Simulation summary

| compound | symmetry | case | functional | remark | result |
|---|---|---|---|---|---|
| clean (0001) surface of ruthenium | - | band of the bend of CH bonded to two C and Ru (the 7th highest in wavenumber of 7 such; one mode per cell) at the reacting site after the step C5H5* → C5H4* + H* (earlier: Cp is adsorbed alone), in-plane cell area of 1.0 nm² | rev-vdW-DF2 | not checked against measurements; the product may have lower forms | infrared intensity per cell for polarization perpendicular to the surface 0.0 km/mol |
| otherwise H-covered Si(110) | - | band of the antisymmetric deformation of CH3 bonded to Ge (2 modes per cell) at the reacting site before the step CH3* + H* → CH4(g) (at two bonded surface atoms (Ge-CH3 and Ge-H)), 1.3 nm² cell | r²SCAN+rVV10 | - | mean harmonic wavenumber weighted by IR intensity 1437 cm-1; ν̃_harm with H replaced by ²H 1039 cm-1 |
| RuSi | Pm-3m | interstitial I, most stable site, I takes a site of Si and pushes that atom out, I next to 8 Ru and 7 Si, host Si displaced off the lattice sites, I taken from HI with release of H2 | RPBE on rescaled r²SCAN geometries | not checked against measurements; the small cell strains the interstitial, raising its energy | solution energy E_sol excluding zero-point energy 11.60 eV; solution energy including r2SCAN zero-point energy 11.63 eV |
| trimethylsilylated α-cristobalite SiO₂(101), with 2.4 OSiMe3 and 2.4 OH per nm² | - | reaction O-H* + WF6 → O-WF5* + HF (first ligand exchange), in-plane supercell area of 1.63 nm² | rev-vdW-DF2//r²SCAN+rVV10 | not checked against measurements | reactant adsorption energy (negative if bound) -0.22 eV; E_rxn (non-interacting reactants to non-interacting products) 0.18 eV; energy of the separated products relative to the separated reactants for the best site identified 0.12 eV; reaction energy from isolated reactants to adsorbed products (before desorption) -0.24 eV; energy cost of releasing the product molecule from the surface into the gas phase 0.42 eV |
| Zr-doped α-Ga₂O₃ (R-3c) with 3.12% of the Ga sites substituted (1.3×10²¹ cm⁻³) | - | periodically doped with neutral impurities, r2SCAN cell parameters from before doping, excluding SOC | TASK on r²SCAN geometries | the same calculation in HSE06 missed its lab check | optical effective mass for E ∥ c (pure host, rigid bands, equal electron count) 0.465 m₀; optical effective mass normal to c of the undoped host at the same electron density in the rigid-band approximation 0.438 m₀ |
| Si dangling bond (backed by two Si and one O) with added F near the interface of HfO2/SiO2 on Si(001) (model 2) | - | 0.6 Å into the silicon from its upper (001) interface with SiO₂ (interface 1) | HISS | one site in one model; the site was built around H, so may be tight; a lower structure may be missing; not checked against measurements | Eb(F) at constant q = 0 (vs. free F atom, Eb > 0 means bound) 6.35 eV; dissociation energy to release a free F atom with the Fermi level at the VBM of Si (positive if bound) 5.99 eV; F binding energy with respect to the isolated atom, Fermi energy at the centre of the Si band gap (positive if binding is favourable) 6.35 eV; fluorine binding energy referenced to the free atom for a Fermi level at the silicon conduction band edge (positive when bound) 6.35 eV |
| (0001) surface of β-Si₃N₄ bearing 6.0 NH₂ and 6.0 NH per square nanometer | - | band of the bend of NH bonded to two Si (the lower in wavenumber of 2 such; 2 modes per cell) at the reacting site before the step N-H* + MoF6 → N-MoF5* + HF, in-plane cell area of 1.5 nm² | rev-vdW-DF2 | not checked against measurements; other bonds also changed, which the equation doesn't show | infrared intensity per cell for polarization perpendicular to the surface 0.3 km/mol |
| amorphous InGaZnO_x (In/Ga/Zn molar ratio 3/2/1) | - | O atom (bonded to 3 In and 1 Zn; 3.24 Å from the defect) at an O vacancy holding one H (charge +1; as H on metal; the missing O was bonded to 2 In, 1 Ga and 1 Zn; nearest metals In at 2.0 Å, In at 2.1 Å, Ga at 2.7 Å, Zn at 2.9 Å and Zn at 3.0 Å) | r2SCAN | not checked against measurements; a learned potential made the glass; without the cell's charged background, about 0.2 eV higher per unit of positive charge; with the core hole its sign may differ | O 1s XPS binding energy shift (initial-state approximation) referenced to the mean of all O sites in the defect-free film -0.03 eV; initial-state ΔBE(O 1s) vs. the same atom without the defect -0.10 eV |
| gas-phase ion-pair formation e⁻ + Cu(nacnac)(NH3) → Cu(NH3)⁻ (as loosely held pieces) + nacnac⁺ (rearranged) + e⁻ | - | nacnac: N,N'-dimethyl-2,4-pentanediiminato | r²SCAN-D4//ωB97X-D3(BJ) | not checked against measurements | thermodynamic threshold (T = 0 K) 7.53 eV |
| aqueous cleavage of the Si-Si bond of SiH(OSiH3)(SiH3)-SiH3 (a cluster model of silicon's native oxide) by HF with H3O⁺ | - | adduct-free direct pathway, 1 M etchant as a preformed complex, 3 added explicit waters | LC-ωPBE-D3(BJ)/SMD//B3LYP-D4 | this method missed its lab check | Gibbs energy change ΔG for forming the prereaction complex from the separated reactants at 25 °C 31.6 kJ/mol; ΔGTS vs. isolated reactants (Si–F formation + Si–Si scission + 4 H transfers, T = 25 °C) 140.7 kJ/mol; free energy of the product complex with respect to the isolated reactants at 25 °C -69.9 kJ/mol |
| molybdenum (Mo) | Im3̄m | Zr randomly substituted for Mo, 12.0 for every 100 atomic sites of the perfect crystal | PBEsol | - | shortest Zr–Zr distance 2.78 angstrom; closest Zr···Mo contact 2.69 angstrom; shortest Mo–Mo distance 2.59 angstrom |
| zircon-type hafnium silicate | - | C atom occupying a Hf lattice site (C_Hf) | DD-RSH-CAM | - | nearest-neighbor C-O distance (charge state 0) 1.26 angstrom; off-centre displacement of the C atom at charge 0 1.47 angstrom; nearest-neighbor C-O distance (charge state -1) 1.35 angstrom; off-centre displacement of the C atom at charge -1 1.18 angstrom; nearest-neighbor C-O distance (charge state -2) 1.37 angstrom; off-centre displacement of the C atom at charge -2 0.94 angstrom |
| wurtzite GaN | P63mc | In on Ga's site next to a vacancy of N, charge +2, spin 1/2, about Cs symmetry, nucleus: Ga with 4 N at 1.92 to 1.99 Å, 6.33 Å from the atom with the most spin, mean of 2 alike | PBEsol on HSE06 geometries | rough, as it's sensitive to the k-mesh; the isotropic part lacks core polarization | A_iso(⁶⁹Ga) 21.1 MHz; Ga-69 dipolar hyperfine constant A_dip (A∥ = A_iso + 2A_dip) 1.07 MHz |
| dissociation of adsorbed SiHCl₃ into adsorbed SiHCl₂ and Cl on Br-covered, Si-terminated tetragonal MoSi₂(112) (6.5 Br nm⁻²) | - | in-plane cell area 1.24 nm² | RPBE//rev-vdW-DF2 | the layer has a lower arrangement that the search missed; the barrier may be too high, as the path starts above the reactants' lowest state; the surface itself rearranges; counts from the reactant's rearranged layer; the top may be too high, as its layer is in a higher form than the reactant's; it binds differently on the clean surface | change in transition-state energy from the clean surface, with both energies relative to the gas 2.76 eV |
| α-arsenic triselenide | - | Mn interstitial (Mnᵢ) | DD-RSH-CAM | a lower state may be missing; less sure for a partly filled d or f shell; this method missed its lab check | (2+/0) thermodynamic transition level above the valence band edge 1.57 eV; (2+/0) thermodynamic transition level below the conduction band edge 0.58 eV |
| monoclinic zirconia | P2₁/c | Hf-Ti pair (Hf_Zr–Ti_Zr), charge -2, spin 1, about C1 symmetry, nucleus: Hf with 7 O at 2.08 to 2.27 Å, part of the defect, 3.4 Å from the atom with the most spin | HSE06 | - | Voronoi spin population of the atom 0.008 electrons; atomic d spin population ρd (PAW sphere) 0.008 electrons |
| 4H-silicon carbide | - | Ni atom occupying a Si lattice site (Ni_Si), hexagonal Si position in the 4H lattice, charge q = -2, 2 unpaired e⁻, free-carrier scattering omitted, defects at 1E20/cm3, directional avg. | r²SCAN + T-matrix and Boltzmann transport | this method missed its lab check on dopants that give free carriers; the defect's scattering is probably a little low; leaves out scattering by the defect's spin or reorientation | lattice thermal conductivity at 300 K with a boundary scattering length of 20 nm 23.9 W/m·K; lattice thermal conductivity at 300 K with a boundary scattering length of 100 nm 48.3 W/m·K; lattice thermal conductivity at 300 K with a boundary scattering length of 1000 nm 81.5 W/m·K |
| Ge(110), with one H on each top Ge atom | - | etch step (*Ge)(*GeH)GeF2 + HF(g) + HF(g) → (*Ge)GeF3 + *GeH2 + HF(g) (HF breaking the Ge-Ge chain bond, with a second HF as the proton's relay; once the site has reacted with 1 HF), 1.36 nm² cell | rev-vdW-DF2//r²SCAN+rVV10 | not checked against measurements; a better way to the gas may need less | energy required to desorb the volatile reaction product 0.41 eV |
| F_O in amorphous In-Ga-Zn-O (In:Ga:Zn = 1:2:1) | - | - | HSE06 (relaxed in HSE06) | a learned potential made the glass; not checked against measurements; the sites that gave a value needn't be typical | standard deviation over sites of the Fermi level, counted upwards from the conduction band minimum, at which the ion takes two electrons and parts into a neutral O vacancy and a distant ion (charge +1) 0.24 eV |
| osmium monosilicide (OsSi) | Pm3̄m | isolated 2.91 nm thick (110) slab, thickness of 14 atomic planes | RPBE on rescaled r²SCAN geometries | - | density of states at the Fermi level 0.282 states/(eV atom) |
| VAl3 | I4/mmm | D022 structure, in tension along [110], other stresses relaxed | r2SCAN | not checked against measurements | critical engineering strain εc at peak tensile stress 17.5 % |
| CH₃/C54-TiSi₂(111) (Si termination, Cl precoverage 10.3 nm⁻²) | - | in-plane cell area 1.36 nm² | RPBE//rev-vdW-DF2 | the same calculation in rev-vdW-DF2 missed its lab check on clean surfaces; the surface itself rearranges; the layer rearranges into a lower form than its reference; an adsorbed state may be short-lived; the layer has a lower arrangement that the search missed; may include a further rebuilding of the surface | adsorption energy (negative values indicate binding) -1.03 eV |
| a-In-Ga-O (cation ratio In:Ga = 1:5) | - | Ga atom (bonded to 4 O; 3.73 Å from the defect) at an O vacancy (charge +2; the missing O was bonded to 3 Ga; nearest metals Ga at 2.2 Å, Ga at 2.6 Å, Ga at 2.9 Å, Ga at 3.1 Å and Ga at 3.1 Å) | HSE06 on r²SCAN geometries | such values missed their lab check; a learned potential made the glass | NQCC C_Q for Ga-71 -21.8 MHz |
| bixbyite yttrium oxide | - | Fe atom occupying an Y lattice site (Fe_Y), charge -1, spin 2, on the Y site with 6 O at a mean 2.28 Å, about Ci symmetry | DD-PBE0 on HSE06 geometries | - | summed spin population Σρ(Fe) 3.77 electrons; summed spin population Σρ(O) 0.22 electrons; summed spin population Σρ(Y) 0.01 electrons |
| palladium monosilicide (PdSi) | Pnma | Cl atom occupying a Si lattice site (Cl_Si) | PBEsol | not checked against measurements; a lower pair with a displaced host atom isn't counted | formation energy relative to the most stable Cl site in the extreme Si-rich limit, where a native defect has zero formation energy 0.70 eV |
| (1̄11) facet of monoclinic HfO₂ hydroxylated to 2.3 terminal and 2.3 bridging OH sites per nm² | - | band of the bend of OH bonded to two Hf (the lower in wavenumber of 2 such; 2 modes per cell) at the reacting site before the step O-H* + MoOCl4 → O-MoOCl3* + HCl, in-plane cell area of 1.3 nm² | rev-vdW-DF2 | such values missed their lab check in r2SCAN+rVV10; other bonds also changed, which the equation doesn't show | mean harmonic wavenumber weighted by IR intensity 939 cm-1 |
| low-density amorphous InGaZnO₄ (5.53 g/cm³) | - | O atom (neighbours Ga at 1.90 Å (which has 4 O), Ga at 1.97 Å (4 O), Zn at 2.09 Å (4 O), In at 2.36 Å (5 O)), defect-free, melt-quenched sample 8, broadened by 1 eV, energy scale aligned to the experimental peak of ZnO | r²SCAN with a full core hole | such values missed their lab check; a learned potential made the glass | X-ray absorption onset E_onset at the O K edge (0.25 Mb criterion) 532.96 eV; intensity-weighted mean energy of the O K-edge absorption (528–548 eV) 538.51 eV; oxygen K-edge absorption peak energy (1st of 3 peaks) 534.6 eV; energy of the 2nd of 3 peaks in the O K-edge XANES 537.3 eV; energy of the 3rd of 3 peaks in the O K-edge XAS spectrum 542.2 eV |
| intralayer B interstitial in free-standing monolayer 1T-SnS₂ | - | - | HSE06 | depends on the cell's size; not checked against measurements | E_f^0 referenced to α-boron 1.25 eV |
| gaseous Ga(acac)2 | - | name: bis(acetylacetonato)gallium | binary-encounter-Bethe (BEB) theory on G0W0 levels//ωB97X-D3(BJ) | this method missed its lab check | maximum total electron-impact ionization cross section 34.9 Å² |
| N-for-O substitution with extra H near the interface of a-SiO₂ capping a-InGaZnO₄ (model 2) | - | d_int = 1.5 Å (in a-InGaZnO₄, from interface #1) | TASK | one site in one model; shallow levels aren't counted; the passivant doesn't stay bonded at the defect; a nearby site is lower; a lower state of another sort isn't counted; includes a wider rearrangement of the stack; a more oxidized form may be more stable; its depth differs with its charge | equilibrium charge state for EF = E_VBM of a-InGaZnO₄ 6 e |
| H₂O(ad) → OH(ad) + H(ad) on EtCp/Rh(211) (EtCp precoverage 1.7 × 10¹⁴ cm⁻²) | - | in-plane cell area 1.78 nm² | rev-vdW-DF2 | this method missed its lab check on clean surfaces' barriers; any barrier to entering the layer is left out | transition-state level on the energy profile, with the gas-phase reactant as zero 0.11 eV |
| CH₂CHCH₂-precovered Ir(111) (2.9 CH₂CHCH₂ per nm²) with adsorbed CH₃CH₂O | - | in-plane cell area 1.03 nm² | r²SCAN+rVV10//rev-vdW-DF2 | the same calculation in rev-vdW-DF2 missed its lab check on clean surfaces; the layer rearranges into a higher form than its reference, and a lower one may exist | formation energy E_f with respect to gaseous CH₄, H₂O and H₂ 1.71 eV; ΔΔE_ads vs. clean surface (positive = weaker binding) 0.22 eV |